| compound | system | functional | remark | result |
|---|---|---|---|---|
| aqueous oxidation of the Ge-Si bond of GeH2(SiH3)-SiH3 (a cluster model of SiGe) by peracetic acid with HF | 3 further explicit waters, etchant at 1 mol/L, its parts already together, one-step oxidation | PBE0-D3(BJ)/SMD//B3LYP-D4 | this method missed its lab check; ωB97M-V's barriers for Ge and SiGe are far above those from measured etch rates | Gibbs free energy barrier at 25 °C (largest rise from the reactants or any preceding minimum) 97.4 kJ mol⁻¹; log10 of the pseudo-first-order Eyring rate constant per bond in s⁻¹ at 25 °C and 1 mol/L preassociated etchant -4.3 |
| reaction of the F⁻ anion with Ge(SiH3)(OH)2–SiH3 (model compound for SiGe) that cleaves the Ge–Si linkage in water | 1 further explicit water, etchant at 1 mol/L, associative path | r²SCAN-D4/SMD//B3LYP-D4 | this method missed its lab check; with so few waters the separated reactants lie too high, so the etchant seems too reactive; ωB97M-V's barriers for Ge and SiGe are far above those from measured etch rates | Gibbs free energy barrier at 25 °C (largest rise from the reactants or any preceding minimum) 87.8 kJ mol⁻¹; decadic logarithm of the Eyring–Polanyi rate per bond in s⁻¹ at 25 °C with etchant at 1 mol dm⁻³ -2.6 |
| the aqueous cleavage of the Si-O bond of Si(OSiH3)2F-OSiH3 (a cluster model of SiO2) by water (helped by H2SO4) | 3 further explicit waters, etchant at 1 mol/L, its parts already together, associative path | LC-ωPBE-D3(BJ)/SMD//B3LYP-D4 | this method missed its lab check | Gibbs free energy barrier at 25 °C (largest rise from the reactants or any preceding minimum) 68.8 kJ mol⁻¹; log10 of the pseudo-first-order Eyring rate constant per bond in s⁻¹ at 25 °C and 1 mol/L preassociated etchant 0.7 |
| Si-N bond breaking by acid hydrolysis (H3O⁺ in water, Si3N4 cluster model Si(NH2)2F-NHSiH3) | no further explicit waters, etchant at 1 mol/L, associative path | ωB97M-V/C-PCM//B3LYP-D4 | this method missed its lab check; probably overstates the barrier, as another protonated group would leave first; a lower path may exist; with so few waters the separated reactants lie too high, so the etchant seems too reactive; ωB97M-V's Si-N barriers are far below those from measured etch rates | Gibbs free energy barrier at 25 °C (largest rise from the reactants or any preceding minimum) 129.7 kJ mol⁻¹; decadic logarithm of the Eyring–Polanyi rate per bond in s⁻¹ at 25 °C with etchant at 1 mol dm⁻³ -9.9 |
| Si–N bond cleavage by aqueous HF2⁻ in the silicon nitride cluster model Si(NH2)2F-NHSiH3 | 2 further explicit waters, etchant at 1 mol/L, a second alternative to the lowest path found, associative path | PBE0-D3(BJ)/SMD//B3LYP-D4 | this method missed its lab check; ωB97M-V's Si-N barriers are far below those from measured etch rates | Gibbs free energy barrier at 25 °C (largest rise from the reactants or any preceding minimum) 59.0 kJ mol⁻¹ |
| aqueous cleavage of the Si-Cl bond of Si(SiH3)3-Cl (a cluster model of silicon after a halogen's etch) by water (helped by NH4⁺) | 3 further explicit waters, etchant at 1 mol/L, direct path with no adduct | ωB97M-V/C-PCM//B3LYP-D4 | this method missed its lab check | Gibbs free energy barrier at 25 °C (largest rise from the reactants or any preceding minimum) 53.1 kJ mol⁻¹; decadic logarithm of the Eyring–Polanyi rate per bond in s⁻¹ at 25 °C with etchant at 1 mol dm⁻³ 3.5 |
| water-induced Si–H bond rupture in Si(GeH3)3–H, a cluster model for SiGe, in aqueous solution | 3 further explicit waters, in pure water, associative path | LC-ωPBE-D3(BJ)/SMD//B3LYP-D4 | this method missed its lab check | Gibbs free energy barrier at 25 °C (largest rise from the reactants or any preceding minimum) 145.9 kJ mol⁻¹; log10 of the per-bond transition state theory rate in s⁻¹ at 25 °C in pure H2O -12.8 |
| the aqueous cleavage of the In-P bond of In(OH)2(H2O)-PH2 (a cluster model of InP) by HCl | 3 further explicit waters, etchant at 1 mol/L, its parts already together, a path on which the metal first binds the new group | ωB97M-V/SMD//B3LYP-D4 | this method missed its lab check; the metal has fewer neighbors than in many solids, so may react far more easily than its film; the metal may hold too few waters; ωB97M-V's barriers on metals are below measured ones | Gibbs free energy barrier at 25 °C (largest rise from the reactants or any preceding minimum) 94.0 kJ mol⁻¹; log10 of the pseudo-first-order Eyring rate constant per bond in s⁻¹ at 25 °C and 1 mol/L preassociated etchant -3.7 |